Calculated properties

When Mn2NbGa in Cmcm is calculated with r2SCAN, the net magnetic moment is 0.00 μB/atom.
We ran r²SCAN+rVV10 on orthorhombic Al2LiN4P in Pmn2_1 and found that its net magnetic moment is 0.00 μB/atom.
When Na4Ni7O16 in P-1 is calculated with r²SCAN+U, the net magnetic moment is 0.00 μB/atom.
We ran r2SCAN on orthorhombic Br5GdK2 in Pnma (remark: the magnetic order is undecided) and found that its net magnetic moment is 0.88 μB/atom.